| Crystal | Symmetry | System | Functional | Result |
|---|---|---|---|---|
| ordered BaZr₀.₅Ti₀.₅O₃ | P4/mmm | +1.5% strain applied along the [110] axis | DFT (PBEsol) | energy relative to the unstrained cell 2.359 meV/atom; uniaxial stress, positive in tension 3.784 GPa |
| Na₆PBi | R3̄m | under biaxial strain of +3.6% in the (0001) plane | DFT (PBEsol) | energy relative to the unstrained cell 9.668 meV/atom; mean in-plane stress, positive in tension 1.858 GPa |
| V₃IrO₆ | R3m | +3% biaxial strain in (0001), no Poisson relaxation | PET-OMAD-S (machine-learned potential) | energy relative to the unstrained cell 36.93 meV/atom; mean in-plane stress, positive in tension 9.275 GPa |
| SiC (silicon carbide) | P3m1 | +2% strain applied along the [0001] axis | PET-OMat-S (machine-learned potential) | energy relative to the unstrained cell 6.512 meV/atom; uniaxial stress, positive in tension 9.866 GPa |